First-principles data

According to HSE, a neutral missing O atom (V_O) in scandium zinc oxide Sc3ZnO (Pm-3m) (40-atom cell, from the pure elements) (remark: doubtful: it includes the strain energy of another functional's geometry) has an E_form of 7.17 eV.